θ-Al$_2$O$_3$, F$_\text{O}$-F$_\text{O}$ pair, charge +1, spin 1/2, on the O site with 3 Al at a mean 1.83 Å and the O site with 3 Al at a mean 1.79 Å, about C1 symmetry, nucleus: O with 4 Al at 1.76 to 1.98 Å, 1.76 Å from the atom with the most spin | r2SCAN on HSE06 geometries (remark: this charge is never the stable one; in a test radical the isotropic part was over 25% off the all-electron value) | ¹⁷O isotropic hyperfine coupling constant -59.5 MHz | axial component of the ¹⁷O hyperfine tensor, (A∥ − A$_{iso}$)/2 -6.68 MHz
monoclinic ZrO$_2$ (#14), Pd$_\text{Zr}$ defect, charge -3, spin 1/2, about C1 symmetry, nucleus: O with 3 Zr at 2.12 to 2.17 Å and 1 Pd at 2.26 Å, 2.26 Å from the atom with the most spin | PBEsol on HSE06 geometries | ¹⁷O isotropic hyperfine coupling constant -50.4 MHz | axial component of the ¹⁷O hyperfine tensor, (A∥ − A$_{iso}$)/2 -13.3 MHz | spin-up minus spin-down electron count in the atom's Voronoi cell 0.085 electrons
MgO (#225), F$_\text{O}$-V$_\text{Mg}$ pair, charge +1, spin 1, about Cs symmetry, nucleus: O with 6 Mg at 2.06 to 2.14 Å, 2.94 Å from the atom with the most spin, mean of 3 alike | DD-PBE0 on HSE06 geometries (remark: HSE06, which gave the structure, may spread the hole too far) | ¹⁷O isotropic hyperfine coupling constant -1.23 MHz | axial component of the ¹⁷O hyperfine tensor, (A∥ − A$_{iso}$)/2 -2.25 MHz | C$_Q$(¹⁷O) -0.70 MHz | spin-up minus spin-down electron count in the atom's Voronoi cell 0.023 electrons
rutile GeO$_2$ (#136), Tc$_\text{Ge}$ defect, charge 0, spin 3/2, about D2h symmetry, nucleus: O with 3 Ge at 1.88 to 1.91 Å, 3.93 Å from the atom with the most spin, mean of 8 alike | hybrid DFT (HSE06) | ¹⁷O isotropic hyperfine coupling constant -0.66 MHz | axial component of the ¹⁷O hyperfine tensor, (A∥ − A$_{iso}$)/2 -0.26 MHz | C$_Q$(¹⁷O) 8.00 MHz | η$_Q$ 0.08 | spin-up minus spin-down electron count in the atom's Voronoi cell 0.002 electrons | net p-electron spin within the atom's projector augmented-wave sphere 0.002 electrons
HfZrO4 (Pc), W on Hf's site next to a vacancy of Hf, polar orthorhombic phase, Hf and Zr in alternate (001) planes, charge -3, spin 1/2, about C1 symmetry, nucleus: O with 1 W at 2.02 Å, 2 Zr at 2.15 to 2.26 Å and 1 Hf at 2.37 Å, 2.02 Å from the atom with the most spin | PBEsol on HSE06 geometries | ¹⁷O isotropic hyperfine coupling constant 1.88 MHz | axial component of the ¹⁷O hyperfine tensor, (A∥ − A$_{iso}$)/2 -3.72 MHz | C$_Q$(¹⁷O) -2.55 MHz | spin-up minus spin-down electron count in the atom's Voronoi cell 0.032 electrons
β-Ga2O3 (C2/m), Mg on Ga's site next to Sn on Ga's site, charge +1, spin 1/2, on the Ga site with 6 O at a mean 2.00 Å and the Ga site with 6 O at a mean 2.00 Å, about C1 symmetry, nucleus: O with 2 Ga at 1.92 to 2.09 Å and 1 Mg at 2.12 Å, with the most spin | hybrid DFT (HSE06) | ¹⁷O isotropic hyperfine coupling constant -52.5 MHz | axial component of the ¹⁷O hyperfine tensor, (A∥ − A$_{iso}$)/2 -129 MHz | C$_Q$(¹⁷O) -14.1 MHz | η$_Q$ 0.42 | spin-up minus spin-down electron count in the atom's Voronoi cell 0.874 electrons | s-orbital spin population in the atom's PAW sphere 0.013 electrons
monoclinic HfO2 (P21/c), Hg on Hf's site, charge -3, spin 1/2, about C1 symmetry, nucleus: O with 2 Hf at 1.93 to 2.01 Å and 1 Hg at 2.28 Å, 2.28 Å from the atom with the most spin | PBEsol on HSE06 geometries (remark: this charge is never the stable one) | ¹⁷O isotropic hyperfine coupling constant -72.4 MHz | axial component of the ¹⁷O hyperfine tensor, (A∥ − A$_{iso}$)/2 -6.84 MHz | C$_Q$(¹⁷O) -0.53 MHz | spin-up minus spin-down electron count in the atom's Voronoi cell 0.059 electrons
wurtzite ZnO (P63mc), Tc on Zn's site, charge +2, spin 1/2, about Cs symmetry, nucleus: O with 1 Tc at 1.84 Å and 3 Zn at 2.08 to 2.19 Å, 1.84 Å from the atom with the most spin | PBEsol on HSE06 geometries (remark: the ground state is unsure) | ¹⁷O isotropic hyperfine coupling constant -1.31 MHz | axial component of the ¹⁷O hyperfine tensor, (A∥ − A$_{iso}$)/2 -15.8 MHz | C$_Q$(¹⁷O) 2.87 MHz | spin-up minus spin-down electron count in the atom's Voronoi cell 0.096 electrons
anatase TiO$_2$ (#141), Co$_\text{Ti}$ defect, charge 0, spin 1/2, about C2v symmetry, nucleus: O with 1 Co at 1.92 Å and 2 Ti at 1.92 Å, 1.92 Å from the atom with the most spin | PBEsol on HSE06 geometries (remark: a lower, rearranged state exists) | ¹⁷O isotropic hyperfine coupling constant 0.40 MHz | axial component of the ¹⁷O hyperfine tensor, (A∥ − A$_{iso}$)/2 1.64 MHz | spin-up minus spin-down electron count in the atom's Voronoi cell -0.013 electrons
α-quartz SiO2 (P3221), Cd on Si's site, charge +1, spin 3/2, about C1 symmetry, nucleus: O with 2 Si at 1.61 to 1.63 Å, 5.04 Å from the atom with the most spin | r2SCAN on HSE06 geometries (remark: a lower, rearranged state exists; in a test radical the isotropic part was over 25% off the all-electron value) | ¹⁷O isotropic hyperfine coupling constant -4.46 MHz | axial component of the ¹⁷O hyperfine tensor, (A∥ − A$_{iso}$)/2 -7.31 MHz
hexagonal La2O3 (P-3m1), Co on La's site, charge 0, spin 2, about Cs symmetry, nucleus: O with 1 Co at 1.95 Å and 3 La at 2.48 to 2.53 Å, 1.95 Å from the atom with the most spin | r2SCAN on HSE06 geometries (remark: in a test radical the isotropic part was over 25% off the all-electron value) | ¹⁷O isotropic hyperfine coupling constant -12.9 MHz | axial component of the ¹⁷O hyperfine tensor, (A∥ − A$_{iso}$)/2 3.30 MHz